DFT results

Q: What does r2SCAN give for the Rh3La (10-11) surface (R-3m) (outermost layer La, subsurface Rh)?
A: The work function is 2.6 eV.

Q: What does HSE06 give for a configurationally random alloy of Bi2O2Te0.125Se0.875 (I4/mmm)?
A: The gaps to the conduction edge at other points (zone-boundary point k = (0.5, 0.5, 0)) is 1.30 eV.

Task: estimate the HSE06 result for a random alloy of Ga0.491Al0.509As (F-43m).
Answer: gaps to the conduction edge at other points (X) 2.07 eV and gaps to the conduction edge at other points (L) 2.22 eV

Q: What does HSE06 give for a N-on-O substitution paired with a N-on-O substitution in tetragonal rutile tin dioxide?
A: The transition level above valence band (-1/-2) is 2.80 eV and the transition level below conduction band (-1/-2) is 0.04 eV.

Task: estimate the r2SCAN+rVV10 with HSE06 band edges result for a Dy vacancy in DyKS2 (R-3m) (optimal growth conditions for forming the defect) (remark: further charges may be stable).
Answer: formation energy with Fermi level at valence band top (charge -3) 7.47 eV

Task: estimate the r2SCAN result for the (10-1) surface of SrCuSbOSe2 (P21/m) (ending in Cu over Se).
Answer: surface energy 0.3 J/m²

Task: estimate the r2SCAN result for the double perovskite OsYSr2O6 (010) surface (outermost layer O, subsurface O and Sr).
Answer: surface energy 1.4 J/m²

Q: What does r2SCAN+rVV10 give for the (100) surface of Sr2ZnBiP (P21/m) (ending in P over Sr, from the bulk band edges)?
A: The ionization potential is 3.2 eV.

Q: What does HSE06 give for a C-on-Al substitution paired with a F-on-O substitution in α-alumina (remark: C_Al–F_O(-3) has rearranged away from the named sites; C_Al–F_O can rearrange into a lower defect)?
A: The transition level above valence band (0/-3) is 5.42 eV and the transition level below conduction band (0/-3) is 2.68 eV.

Q: What does r2SCAN+rVV10 with HSE06 band edges give for a Sn-on-In substitution in GaInS3 (Cmc21)?
A: The transition level above valence band (+1/0) is 1.94 eV, the transition level below conduction band (+1/0) is 0.83 eV, the transition level above valence band (0/-1) is 2.16 eV and the transition level below conduction band (0/-1) is 0.61 eV.

Task: estimate the DD-RSH-CAM result for a Si-on-Al substitution in AlCuGeS4 (I-4) (remark: further charges may be stable).
Answer: transition level above valence band (+1/-1) 2.87 eV, transition level below conduction band (+1/-1) 0.80 eV, transition level above valence band (-1/-3) 3.46 eV and transition level below conduction band (-1/-3) 0.22 eV

Task: estimate the r2SCAN result for a configurationally random alloy of Cu2Cd0.75Mn0.25GeS4 (Pmn21).
Answer: mean nearest neighbour distances (Cd–S) 2.54 Å and mean nearest neighbour distances (Mn–S) 2.44 Å